- HgMnI2 (space group R-3m, no. 166): r2SCAN+U+rVV10 magnetic moment 0.00 μB/atom
- CsInNpCl6 (space group P312, no. 149): r2SCAN+rVV10 nearest neighbours (Np–Cl) 2.61 Å, nearest neighbours (In–Cl) 3.11 Å, nearest neighbours (Cs–Cl) 3.43 Å